Calculated properties

the aqueous conversion of [Ag(C3H2O4)2]³⁻ (linear, singlet, ligand bound by 2 carboxyl O) to [Ag(C3H2O4)2]³⁻ (seesaw, singlet, ligand bound by 4 carboxyl O), ligand, in any protonation state: malonate / LC-ωPBE-D3(BJ)/SMD//B3LYP-D4 with no outer waters (remark: not checked against measurements) / ΔG° at 25 °C 2.9 kJ mol⁻¹
aqueous conversion of [WOF(OH)3]⁻ (distorted trigonal bipyramidal, doublet) to [WOF(OH)3(H2O)]⁻ (octahedral, doublet), stoichiometry completed with H₂O(l) / LC-ωPBE-D3(BJ)/SMD//B3LYP-D4 with no outer waters (remark: not checked against measurements) / ΔG° at 25 °C 10.2 kJ mol⁻¹
the aqueous conversion of [Ce(C9H6NO)(H2O)6]²⁺ (square antiprismatic, doublet, ligand bound by 1 phenolic O and 1 ring N) to [Ce(C9H6NO)(H2O)7]²⁺ (square antiprismatic, doublet, ligand bound by 1 phenolic O), balanced by liquid water; ligand, in any protonation state: 8-hydroxyquinolinate / ωB97M-V/SMD//B3LYP-D4 with 12 explicit outer waters and a learned potential's vibrations (remark: not checked against measurements; unsure by about 10 kJ/mol) / ΔG° at 25 °C 32.0 kJ mol⁻¹
aqueous conversion of [Fe(C8H4O4)(H2O)4]⁺ (octahedral, sextet, ligand bound by 2 carboxyl O) to [Fe(C8H5O4)(OH)(H2O)4]⁺ (octahedral, sextet, ligand bound by 1 carboxyl O, protonated at carboxyl O), balanced by liquid water; ligand, in any protonation state: phthalate / LC-ωPBE-D3(BJ)/SMD//B3LYP-D4 with no outer waters (remark: not checked against measurements) / ΔG° at 25 °C 11.3 kJ mol⁻¹